Compound; Symmetry; Method; Net moment [μB per atom]
NiAuSn₂; P6₃/mmc; r2SCAN; 0.00